Simulation summary

V3Mo2 (R-3m), -1.5% [0001] uniaxial strain / TM / atomic volume: 14.1 A^3/atom
ordered Sn0.5Ge0.5Se0.5Te0.5 (R3m) / DFT (r2SCAN) / lowest zone-center optical phonon frequency (negative if imaginary): 54.62 cm-1 / Tr(κL)/3 at 300 K: 1.945 W m-1 K-1 / κL perpendicular to c at 300 K: 2.432 W m-1 K-1 / c-axis phonon thermal conductivity κph at T = 300 K: 0.971 W m-1 K-1 / average κL at 300 K (isotopically pure): 1.974 W m-1 K-1
TaZrSi (Fmmm) / r²SCAN+SOC / calculated band-gap energy: 0.00 eV
ZrCo3Si2 (P6/mmm) / DFT-PBEsol / lowest zone-center optical phonon frequency (negative if imaginary): -40.45 cm-1
Ag2SiS3 (Cmc2_1) / DFT (LDA) / transverse wave speed cT in a polycrystalline solid: 2.017 km/s / Debye temperature from elastic constants: 249.9 K
MgYCo4 (F-43m) / mBEEF / net spin moment: 0.82 μ_B/atom
Al2GeTe (I-42d) / PET-OMAD-S (machine-learned potential) / lowest zone-center optical phonon frequency (negative if imaginary): 65.40 cm-1 / Tr(κL)/3 at 300 K: 17.61 W m-1 K-1 / κL perpendicular to c at 300 K: 18.22 W m-1 K-1 / c-axis phonon thermal conductivity κph at T = 300 K: 16.37 W m-1 K-1 / average κL at 300 K (isotopically pure): 18.33 W m-1 K-1
ordered Mg0.2Cd0.8Se0.4Te0.6 (I-4m2) / MS-B86bl / formation energy from the elements: -0.63 eV/atom
NaAlO2 (P63/mmc), on the lattice of AgAlO2 / DFT (LDA) / harmonic mean of the directional hole effective masses: 1.048 mₑ
ordered CuAlS1.5Te0.5 (C2), biaxially strained by +0.75% in the (100) plane / PET-MAD-S 1.6 (machine-learned potential) / elastic strain energy: 0.568 meV per atom / average in-plane stress (tensile positive): 0.590 GPa
Rb2CsTcO4 (I-4) / r²SCAN-L / me*: 1.72 mₑ
Ba2MgO2Cl2 (C2/m) / DFT-PBEsol / harmonic mean of the directional hole effective masses: 2.150 mₑ / VRH shear modulus G: 19.61 GPa / E_Hill: 50.44 GPa / VRH Poisson's ratio: 0.286 / speed of sound (longitudinal, polycrystalline): 3.886 km/s
dibismuth tetroxide (C2/c), -2.4% [100] uniaxial strain / hybrid DFT (HSE06) (remark: doubtful: this method may have relaxed the cell to another structure than the given one) / calculated minimum direct energy gap: 2.720 eV; vs expt.: unstrained BiO2 (monoclinic, C2/c): optical gap = 2.0 eV (powder, UV-Vis diffuse reflectance)
NaScAg2Cl6 (R3), biaxially strained by +1.5% in the (0001) plane / DFT-PBEsol / lowest zone-center optical phonon frequency (negative if imaginary): 32.32 cm-1 / mean clamped-ion dielectric constant: 3.863 / polarization-averaged long-wavelength refractive index: 1.966 / ne − no: -0.052
MgZrNi2 (Immm) / mBEEF / electronic density of states near the Fermi level (within about 0.4 eV): 0.711 states/eV per atom
ScSb2Se2S2Br (C2/m), +2% [010] uniaxial strain / SevenNet-0+D3(BJ) (machine-learned potential) / elastic strain energy: 1.548 meV per atom / applied uniaxial stress (σ > 0 for tension): 1.055 GPa
MgAl2SeS3 (Cm) / r²SCAN+D3(BJ)-ATM / atomic volume: 22.3 A^3/atom
Pb3S2Te (P-3m1) / AM05 / formation energy from the elements: -0.43 eV/atom
MgMoN2 (P63/mmc), at 6 GPa / DFT-PBEsol / VRH shear modulus G: 211.9 GPa / E_Hill: 511.0 GPa / elastic stiffness coefficient c11: 606.5 GPa / elastic stiffness coefficient c12: 185.0 GPa / elastic stiffness coefficient c13: 114.0 GPa
ZrHfAg (P4/nmm), with the lattice vectors of ZrTaAg / WC / electronic density of states near the Fermi level (within about 0.2 eV): 1.239 states/eV per atom
Mg2SrWO6 (C2/m) / DFT (LDA) / calculated minimum direct energy gap: 3.132 eV
Cu3S2Se (R3m) / DFT-PBEsol / incompressibility: 90 GPa
ZrWSe2Te2 (P3m1) / optB88-vdW / electronic density of states near the Fermi level (within about 0.2 eV): 0.337 states/eV per atom / VRH shear modulus G: 20.74 GPa / E_Hill: 51.31 GPa / elastic stiffness coefficient c11: 91.31 GPa / elastic stiffness coefficient c12: 19.95 GPa / elastic stiffness coefficient c13: 14.80 GPa
La2TlTe (Cmcm) / r²SCAN+D4 / electronic density of states near the Fermi level (within about 0.2 eV): 0.653 states/eV per atom
D03-ordered triiron aluminide / DFT (LDA) / calculated band-gap energy: 0.00 eV; vs expt.: band gap = 0 eV (metallic, no gap)
cubic perovskite CsHgF3 (Pm-3m), biaxially strained by -2.4% in the (111) plane / GW (G₀W₀@PBE) / calculated band-gap energy: 2.42 eV
β-molybdenum digermanide, applied [001]–[100] shear of +3% / DFT (r2SCAN) / average nearest-neighbor distance ⟨dNN⟩: 2.656 Å / d_min(Ge–first shell): 2.649 Å / first-shell Ge bond distance (max.): 2.786 Å
Sc2LaCu (P4mm) / PET-OMat-S (machine-learned potential) (remark: without LO-TO splitting) / highest-frequency Γ mode without LO–TO splitting: 192 cm-1
La6AsP3Se2 (C2) / SevenNet-0 (machine-learned potential) / incompressibility: 68 GPa
CuPN2 (I-42d), uniaxially strained by -3.6% along [001], zero transverse strain / DFT-PBEsol (remark: without LO-TO splitting) / highest-frequency Γ mode without LO–TO splitting: 1020 cm-1
Mg2CdO3 (Cmcm) / mBJ / calculated band-gap energy: 2.85 eV
CdCrSn (P4/nmm) / hybrid DFT (HSE06) (remark: doubtful: it includes the strain energy of another functional's geometry) / formation energy from the elements: 0.03 eV/atom